antimonselite (diantimony triselenide), (001) surface plane, Se-terminated, with Sb beneath / r2SCAN+rVV10 / surface energy: 0.19 J/m^2
monoclinic monocalcium gallate(100), O-terminated, with Ca beneath / r2SCAN / surface energy: 1.00 J/m^2